Simulation summary

| Formula | Space group | System | Method | Remark | Result |
|---|---|---|---|---|---|
| Al₄La₂Pt₃Si₂ | Cmmm | - | r2SCAN meta-GGA | - | avg. Bader vol. (La) 21.2 Å3; avg. Bader vol. (Pt) 33.8 Å3; avg. Bader vol. (Al) 7.3 Å3; avg. Bader vol. (Si) 20.7 Å3 |
| La₃N₂S | P3̄m1 | - | r2SCAN meta-GGA | - | unscreened free-electron (Drude) plasma energy 3.30 eV; minimum principal-axis bare plasma energy ħω_p,min 1.56 eV; lowest plasmon frequency 1.53 eV; interband absorption edge 0.47 eV; width of the transparency window above the plasmon 0.83 eV; solar absorptivity of the opaque material 64 % |
| PbCe2Cl2 | P-3m1 | - | r²SCAN+rVV10 | - | electron DOS effective mass 3.9 m_e; NC (300 K) 1.9e+20 per cm³; energy offset of the next same-spin conduction band 0.00 eV; effective hole mass 1.6 m_e; density-of-states mass md* for holes 4.8 m_e; NV (300 K) 2.6e+20 per cm³ |
| BiCuSr | P6₃/mmc | - | r²SCAN+rVV10 | - | reflectance at 450 nm 50 %; reflectance at 550 nm 56 %; reflectance at 633 nm 55 %; reflectance at 650 nm 53 % |
| FrNO2 | P3121 | - | r2SCAN meta-GGA | - | formation energy per atom -0.9 eV per atom |
| C₂₀H₂₂N₂NiO₁₀S₂ | P1̄ | - | r²SCAN+rVV10 shifted to the HSE06 gap | - | n (λ = 589 nm, E at 40° to a) 1.54; n(589 nm) nearly ⊥ ab 1.90; n(589 nm) at 13° from the b axis 1.95 |
| Li₅O₄Sc | P2/m | - | r2SCAN meta-GGA | - | electron effective mass 1.50 m_e |
| Mg₄SbSn | P4/mmm | 119Sn Mössbauer spectrum | r2SCAN meta-GGA | - | Sn isomer shift relative to CaSnO₃ or SnO₂ 1.71 mm/s; quadrupole splitting (QS) at the Sn site -0.09 mm/s; EFG Vzz (Sn) 1.09 ×10²¹ V/m²; ηQ(Sn) 0.00 |
| Ca2W3O8 | Cm | - | r²SCAN+U | - | avg. Bader vol. (Ca) 12.3 Å3; avg. Bader vol. (W) 10.4 Å3; avg. Bader vol. (O) 13.5 Å3 |
| Ag₂Se₂Sn | R3̄m | - | r2SCAN meta-GGA | metallic, and in good metals electrons carry most of the heat | B/G ratio 4.18; longitudinal speed of sound 3.36 km/s; vt 1.43 km/s; Debye sound velocity vD 1.62 km/s; Debye temperature θD 169 K; minimal lattice thermal conductivity (k_min) 0.43 W/(m K) |
| Ba₆MgZn₂ | Immm | - | r2SCAN meta-GGA | - | nearest-neighbour spacing d(Zn–Zn) 2.56 Å; closest Ba–Zn contact distance 3.42 Å; closest Ba–Mg contact distance 3.70 Å |
| GeLaRh₂ | Cmcm | - | r2SCAN meta-GGA | - | shear modulus G 41.5 GPa; Young's modulus of elasticity 113 GPa; transverse contraction ratio 0.36; mass density 8.85 g cm⁻³; bulk modulus 133 GPa; A^U 0.38 |
| BiO₆PrRa₂ | R3̄ | - | r2SCAN meta-GGA | - | closest Bi–O contact distance 2.11 Å; closest Pr–O contact distance 2.35 Å; closest Ra–O contact distance 2.90 Å |
| I₃La₄Pt₂ | P3̄m1 | - | r²SCAN+rVV10 | - | DOS(EF) (with SOC) 0.79 per eV per atom |
| HgO₆TeTi | P3̄1c | - | r2SCAN meta-GGA | - | average partial charge on mercury by Bader partitioning 1.26 e; average partial charge on titanium by Bader partitioning 2.35 e; average partial charge on tellurium by Bader partitioning 3.43 e; average partial charge on oxygen by Bader partitioning -1.17 e |
| AgLa₃N | Cmcm | - | r²SCAN+rVV10 | - | imaginary part of the interband dielectric function at 3 eV 6.6; imaginary part of the interband dielectric function at 5 eV 6.0 |
| AgPt₂Y₄ | R3̄m | - | r2SCAN meta-GGA | - | bulk modulus B0 86 GPa |
| Ni2Pd4As3 | Amm2 | - | r2SCAN meta-GGA | - | hyperbolic bandwidth 0.00 eV; absorptive part ε2 of the interband dielectric function averaged from 800 to 2500 nm 28 |
| CeF₇Na₃ | Cm | - | r2SCAN meta-GGA | - | avg. Bader vol. (Na) 8.6 Å3; avg. Bader vol. (Ce) 15.4 Å3; avg. Bader vol. (F) 16.6 Å3 |
| Al₃Ge₂KO₉ | P6₃/mmc | - | r2SCAN meta-GGA | - | electron eff. mass (ab plane) 0.49 m_e; electron effective mass along [001] 0.45 m_e |
| CsSrRhF6 | Imma | - | r²SCAN shifted to the HSE06 gap | - | static refractive index n(0) 1.57; optical permittivity ε_opt 2.47; 589 nm refractive index 1.59; optical anisotropy Δn in the long-wavelength limit 0.034; birefringence value (Δn) at λ = 589 nm 0.057; V-number 33 |
| Rh₂SbSi | P2₁/m | - | r2SCAN meta-GGA | - | imaginary part of the interband dielectric function at 0.5 eV 12; imaginary part of the interband dielectric function at 0.75 eV 13; imaginary part of the interband dielectric function at 1 eV 20; imaginary part of the interband dielectric function at 1.25 eV 22; imaginary part of the interband dielectric function at 1.5 eV 23; imaginary part of the interband dielectric function at 2 eV 21 |
| La2Ni3Al9 | C2/c | - | r2SCAN meta-GGA | - | EFG Vzz (La) 1.58 ×10²¹ V/m²; ηQ(La) 0.65; unsigned quadrupole coupling constant (QCC) of La 7.88 MHz; La NQR frequency ν_NQR (highest line) 1.61 MHz |
| La2NiPt3P4 | P-4m2 | - | r2SCAN meta-GGA | - | unscreened free-electron (Drude) plasma energy 3.75 eV; minimum principal-axis bare plasma energy ħω_p,min 2.66 eV; lowest plasmon frequency 16.74 eV; solar absorptivity of the opaque material 49 %; visible transmittance T_vis at a film thickness of 10 nm 30 %; hyperbolic bandwidth 0.00 eV |